DFT results

crystal	symmetry	theory	result
InPS$_{4}$	#14	r²SCAN+rVV10	first-order pressure coefficient of the electronic gap -29.2 meV/GPa; calculated hydrostatic deformation potential of the gap (dE_g/dlnV) 0.45 eV; calculated V(∂E$_{g}$^dir/∂V) 0.45 eV; B 15.6 GPa
Pb$_{2}$Pt$_{3}$Se$_{2}$	#63	r2SCAN meta-GGA	mean Bader basin volume V$_{Bader}$ of Pt 21.9 Å3; mean Bader basin volume V$_{Bader}$ of Pb 23.7 Å3; mean Bader basin volume V$_{Bader}$ of Se 24.1 Å3